{"compound": "wurtzite BeO", "space_group": "P63mc", "system": "In on Be's site, charge -1", "method": "r2SCAN meta-GGA", "In–O distance to the 3 nearest O neighbors [Å]": 2.14, "k_stretch(In–O) for the 3 nearest O atoms [eV/Å²]": 9.6, "separation between indium and its 4th closest neighboring oxygen atom [Å]": 2.33, "bond-stretching force constant k between In and its 4th closest O atom [eV/Å²]": 4.9}
{"compound": "cubic diindium trioxide", "system": "S6-symmetric In site", "method": "HSE06 hybrid DFT", "In–O distance to the 6 nearest O neighbors [Å]": 2.18, "k_stretch(In–O) for the 6 nearest O atoms [eV/Å²]": 4.2}
{"compound": "monoclinic zirconium(IV) oxide", "space_group": "P2₁/c", "system": "In-on-Zr substitution (InZr), charge -1", "method": "DFT (PBEsol)", "nearest-neighbor In–O distance [Å]": 2.10, "radial force constant of the shortest In–O pair [eV/Å²]": 6.7, "d(In–O) for the 2nd closest O atom [Å]": 2.13, "In–O stretching force constant for the 2nd nearest O atom [eV/Å²]": 5.5, "In–O distance (3rd nearest O atom) [Å]": 2.18, "In–O bond-stretching force constant k (3rd closest O atom) [eV/Å²]": 3.9}
{"compound": "α-aluminum(III) oxide", "space_group": "R3̄c", "system": "In-on-Al substitution (InAl), neutral", "method": "r2SCAN meta-GGA", "In–O distance to the 3 nearest O neighbors [Å]": 2.01, "k_stretch(In–O) for the 3 nearest O atoms [eV/Å²]": 14.3, "indium–oxygen separation for the 4th to 6th closest neighbouring oxygen atoms [Å]": 2.18, "radial spring constant between indium and the 4th to 6th closest oxygen atoms [eV/Å²]": 5.3}